DFT results

compound & space group & case & theory & remark & result \\
\hline
VCoSi & P6̄2m & neutral Si vacancy (Vac_Si) (next to 3 Co and 6 V), simulation box of 27 atoms & LDA & - & electronic DOS in a window of about ±0.4 eV centered on the Fermi energy 1.160 states/eV per atom; spin polarisation of the electronic states near the Fermi level 3.52 %; net spin magnetic moment per cell 2.53 Bohr magnetons; maximum atom-resolved spin moment 0.170 Bohr magnetons \\
SiO2 & P6322 & Sb substituting for Si, 1 in 12 & rSCAN & - & net spin magnetic moment per cell 1 Bohr magnetons; maximum atom-resolved spin moment 0.254 Bohr magnetons \\
SrZnSbF & P4/nmm & neutral Sb vacancy (V_Sb), 32-atom supercell, referenced to the pure elements & PBEsol & doubtful & defect formation energy 1.73 eV \\
Mg₃Cd₃SSe₅ & Cm & - & M08-HX & - & calculated bandgap 4.87 eV \\
NiTa2S6 & - & sheet & PBEsol & doubtful & electronic DOS in a window of about ±0.4 eV centered on the Fermi energy 0.190 states/eV per atom \\
A15 V₃Co & - & substitutional Ge impurity at the Co site (Ge_Co), on 1 of 8 sublattice sites & PBEsol & - & electronic DOS in a window of about ±0.4 eV centered on the Fermi energy 1.060 states/eV per atom \\
(001) MgY₂F₈ surface & C2/m & t_film = 12.9 Å & WC & - & electron affinity χ 0.90 eV \\
Pt₇Cu₅ & P4mm & substitutional Ni impurity at the Pt site (Ni_Pt) (site 4 of 7), 14.3% Ni doping & r2SCAN+SOC & - & electronic DOS in a window of about ±0.4 eV centered on the Fermi energy 0.845 states/eV per atom; net spin magnetic moment per cell 1.35 Bohr magnetons; maximum atom-resolved spin moment 0.787 Bohr magnetons; largest absolute orbital contribution to an atom's magnetic moment 0.056 Bohr magnetons \\
YB6 & Pm-3m & Sn substituting for Y, 1 in 8 & optB88-vdW & doubtful: it includes the strain energy of another functional's geometry & energy of substitution 4.69 eV \\
Nb₄O₅ & P4₂/nmc & substitutional Zr impurity at the Nb site (Zr_Nb), on 1 of 16 sublattice sites & SevenNet-0 (machine-learned potential) & - & energy of substitution -1.74 eV \\
Cr₂Ru₄BeSn & P4/mmm & - & HSE06 & - & electronic DOS in a window of about ±0.4 eV centered on the Fermi energy 0.371 states/eV per atom; spin polarisation of the electronic states near the Fermi level 23.73 %; maximum atom-resolved spin moment 3.019 Bohr magnetons \\
SrPdAuGa2 & Cmme & neutral Pd-on-Ga antisite (4-fold site), 30-atom cell & PBEsol & - & electronic DOS in a window of about ±0.4 eV centered on the Fermi energy 0.501 states/eV per atom \\
MgBeHg8S4Se6 & C2 & - & r2SCAN & doubtful & enthalpy of formation -0.40 eV per atom \\
MgCd₄ZnTe₆ & P3m1 & substitutional Sb impurity at the Te site (Sb_Te) (site 5 of 6), 4.17% Sb doping & HSE06 & - & calculated occupied-unoccupied gap 0.000 eV \\
Nb₂WS₅Se & Cm & neutral W vacancy (V_W), 36-atom supercell, referenced to the pure elements & mBEEF & doubtful: it includes the strain energy of another functional's geometry & defect formation energy 5.17 eV \\
(112̄0) Ni₂SnSb surface & P6̄m2 & t_film = 9.8 Å & OFR2 & - & electronic DOS in a window of about ±0.2 eV centered on the Fermi energy 0.621 states/eV per atom \\
(001) dibarium germanate surface & I4/mmm & t_film = 19.4 Å & HSE06 & - & E_surf 0.30 J/m² \\
Hg₂Mg₂Zn₂SSe₅ & Cm & - & PBEsol & - & enthalpy of formation -0.68 eV per atom \\
Ba₂IrPdIn₄ & Amm2 & - & r2SCAN+D3(BJ)-ATM & - & electronic DOS in a window of about ±0.2 eV centered on the Fermi energy 0.438 states/eV per atom \\
ZrTiW2Si8 & C222 & neutral Ti-on-Si antisite (next to 5 Si, 1 Ti, 3 W and 1 Zr), 24-atom cell, from the pure elements & r2SCAN & - & defect formation energy 0.49 eV \\
L1₂-ordered Pt₃Ag & - & substitutional Rh impurity at the Ag site (Rh_Ag), on 1 of 8 sublattice sites & PBEsol & - & energy of substitution -0.24 eV \\
CaGe2O5 & P-1 & W substituting for Ca, 1 in 4 & SCAN+rVV10 & doubtful: it includes the strain energy of another functional's geometry & energy of substitution 9.20 eV \\
SrPdSb & P6₃/mmc & - & PBEsol & - & electronic DOS in a window of about ±0.4 eV centered on the Fermi energy 0.683 states/eV per atom \\
Sr₂TaNbO₆ & P4/mmm & neutral Ta vacancy (V_Ta), 40-atom supercell, referenced to the pure elements & r2SCAN & doubtful & defect formation energy 1.26 eV \\
CrRh₈ & I4/mmm & neutral Rh vacancy (V_Rh) (next to 2 Cr and 10 Rh), simulation box of 27 atoms & r2SCAN & - & mean outward NN displacement Δr around the defect -0.019 angstrom; maximum host-atom displacement Δr_max 0.110 angstrom \\
Hf2NiAg3 & P4mm & (110) surface, 7.2 Å film & AM05 & - & work function Φ 3.99 eV \\
Al2Si2O7 & C2/m & - & PBEsol & without LO-TO splitting & maximum zone-center phonon frequency (no LO-TO splitting) 1216 cm^-1 \\
Cu₂In₂SiGeSe₈ & C2 & - & HSE06 & - & avg. distance from Si to its 4 NNs 2.283 angstrom; avg. distance from Ge to its 4 NNs 2.367 angstrom \\
MgY₂CoO₆ & R3̄ & - & vdW-DF2 & - & total magnetic moment per atom 0.10 Bohr magnetons per atom \\
Ti₅Se₄ & I4/m & substitutional Pb impurity at the Ti site (Pb_Ti) (7-fold site), on 1 of 15 sublattice sites & r2SCAN & - & electronic DOS in a window of about ±0.4 eV centered on the Fermi energy 0.676 states/eV per atom \\
(010) lithium ozonide surface & Imm2 & t_film = 12.4 Å & PBEsol & - & E_surf 0.47 J/m² \\
W4STe7 & Cm & neutral S interstitial, 24-atom cell & r2SCAN+rVV10 & - & maximum host-atom displacement Δr_max 1.656 angstrom \\